When a N interstitial in monoclinic HfO$_2$ (No. 14) (total magnetic moment 0 μB for q = -1 and 1 μB for q = -2) is calculated with r2SCAN (remark: one charge is never the lowest (negative U); one vibration describes it poorly; the host also self-traps holes; from an extrapolated curve; such barriers missed their lab check, and real ones can be far lower), the nonradiative hole capture barrier in the Marcus approximation, charge state -2 before capture is 0.03 eV.